DFT results

Crystal  Symmetry  Theory  Result
C3MnN3Na  R-3  r2SCAN meta-GGA  Vzz at the N nucleus -5.69 ×10²¹ V/m²; asymmetry parameter of the electric field gradient at N 0.24; absolute value of eQV_zz/h at the nitrogen nucleus 2.81 MHz; N NQR frequency ν_NQR (highest line) 2.28 MHz
Sr3La2Pt4Zn2  P-3m1  r²SCAN+rVV10  Vzz at the La nucleus 7.23 ×10²¹ V/m²; asymmetry parameter of the electric field gradient at La 0.00; absolute value of eQV_zz/h at the lanthanum nucleus 36.0 MHz; La NQR frequency ν_NQR (highest line) 7.72 MHz; Vzz at the Zn nucleus 9.38 ×10²¹ V/m²; asymmetry parameter of the electric field gradient at Zn 0.00
CSb2Sc4  I4/mmm  r2SCAN meta-GGA  Vzz at the C nucleus 0.58 ×10²¹ V/m²; asymmetry parameter of the electric field gradient at C 0.00; Vzz at the Sb nucleus -5.42 ×10²¹ V/m²; asymmetry parameter of the electric field gradient at Sb 0.00; absolute value of eQV_zz/h at the antimony nucleus 71.2 MHz; Sb NQR frequency ν_NQR (highest line) 21.4 MHz
C7H3NO4Pb  P21/c  r²SCAN+rVV10  Vzz at the Pb nucleus 6.26 ×10²¹ V/m²; asymmetry parameter of the electric field gradient at Pb 0.98; Vzz at the N nucleus -7.85 ×10²¹ V/m²; asymmetry parameter of the electric field gradient at N 0.25; absolute value of eQV_zz/h at the nitrogen nucleus 3.88 MHz; N NQR frequency ν_NQR (highest line) 3.15 MHz
CaS8Ta4  P63/mmc  r2SCAN meta-GGA  Vzz at the Ca nucleus -2.85 ×10²¹ V/m²; asymmetry parameter of the electric field gradient at Ca 0.00; absolute value of eQV_zz/h at the calcium nucleus 2.81 MHz; Ca NQR frequency ν_NQR (highest line) 0.603 MHz
Ca2HfN4Zr  P2/m  r2SCAN meta-GGA  Vzz at the Hf nucleus 6.72 ×10²¹ V/m²; asymmetry parameter of the electric field gradient at Hf 0.08; absolute value of eQV_zz/h at the hafnium nucleus 548 MHz; Hf NQR frequency ν_NQR (highest line) 117 MHz; Vzz at the Zr nucleus 3.18 ×10²¹ V/m²; asymmetry parameter of the electric field gradient at Zr 0.09
Sr4CaYCu4Co2O14  C2/m  r²SCAN+U  Vzz at the Ca nucleus -0.71 ×10²¹ V/m²; asymmetry parameter of the electric field gradient at Ca 0.32; absolute value of eQV_zz/h at the calcium nucleus 0.700 MHz; Ca NQR frequency ν_NQR (highest line) 0.148 MHz; Vzz at the Y nucleus -4.42 ×10²¹ V/m²; asymmetry parameter of the electric field gradient at Y 0.02
SrFeOS  P21/m  r2SCAN meta-GGA  Vzz at the O nucleus -3.45 ×10²¹ V/m²; asymmetry parameter of the electric field gradient at O 0.72; absolute value of eQV_zz/h at the oxygen nucleus 2.14 MHz; O NQR frequency ν_NQR (highest line) 0.592 MHz; Vzz at the S nucleus 4.39 ×10²¹ V/m²; asymmetry parameter of the electric field gradient at S 0.32
SrTe4Zr  Cmcm  r²SCAN+rVV10  Vzz at the Sr nucleus 3.74 ×10²¹ V/m²; asymmetry parameter of the electric field gradient at Sr 0.19; absolute value of eQV_zz/h at the strontium nucleus 27.6 MHz; Sr NQR frequency ν_NQR (highest line) 4.58 MHz; Vzz at the Zr nucleus -4.05 ×10²¹ V/m²; asymmetry parameter of the electric field gradient at Zr 0.12
FRb3S  P4/mbm  r²SCAN+rVV10  Vzz at the S nucleus 2.14 ×10²¹ V/m²; asymmetry parameter of the electric field gradient at S 0.39; absolute value of eQV_zz/h at the sulfur nucleus 3.58 MHz; S NQR frequency ν_NQR (highest line) 1.84 MHz; Vzz at the F nucleus -0.25 ×10²¹ V/m²; asymmetry parameter of the electric field gradient at F 0.00
C3HClS3  P21/c  r²SCAN+rVV10  Vzz at the H nucleus 2.85 ×10²¹ V/m²; asymmetry parameter of the electric field gradient at H 0.07; absolute value of eQV_zz/h at the hydrogen nucleus 0.197 MHz; H NQR frequency ν_NQR (highest line) 0.151 MHz; Vzz at the Cl nucleus 37.9 ×10²¹ V/m²; asymmetry parameter of the electric field gradient at Cl 0.07
AgAu6Ga  Amm2  r2SCAN meta-GGA  Vzz at the Ag nucleus 3.65 ×10²¹ V/m²; asymmetry parameter of the electric field gradient at Ag 0.13; Vzz at the Ga nucleus 0.27 ×10²¹ V/m²; asymmetry parameter of the electric field gradient at Ga 0.13; absolute value of eQV_zz/h at the gallium nucleus 1.10 MHz; Ga NQR frequency ν_NQR (highest line) 0.551 MHz
Co2NZr4  Fd-3m  r2SCAN meta-GGA  Vzz at the Co nucleus 2.45 ×10²¹ V/m²; asymmetry parameter of the electric field gradient at Co 0.00; absolute value of eQV_zz/h at the cobalt nucleus 24.9 MHz; Co NQR frequency ν_NQR (highest line) 5.34 MHz; Vzz at the N nucleus 0.18 ×10²¹ V/m²; asymmetry parameter of the electric field gradient at N 0.00
AgCsS  Cmcm  r²SCAN+rVV10  Vzz at the Cs nucleus -8.69 ×10²¹ V/m²; asymmetry parameter of the electric field gradient at Cs 0.25; absolute value of eQV_zz/h at the cesium nucleus 0.720 MHz; Cs NQR frequency ν_NQR (highest line) 0.153 MHz; Vzz at the Ag nucleus -23.7 ×10²¹ V/m²; asymmetry parameter of the electric field gradient at Ag 0.03
CoO6Sc2Ti  R3  r²SCAN+U  Vzz at the Co nucleus 8.91 ×10²¹ V/m²; asymmetry parameter of the electric field gradient at Co 0.00; absolute value of eQV_zz/h at the cobalt nucleus 90.5 MHz; Co NQR frequency ν_NQR (highest line) 19.4 MHz; Vzz at the Ti nucleus 1.78 ×10²¹ V/m²; asymmetry parameter of the electric field gradient at Ti 0.00
BaMg9Zn3  C2/m  r2SCAN meta-GGA  Vzz at the Ba nucleus 1.99 ×10²¹ V/m²; asymmetry parameter of the electric field gradient at Ba 0.84; absolute value of eQV_zz/h at the barium nucleus 11.3 MHz; Ba NQR frequency ν_NQR (highest line) 6.30 MHz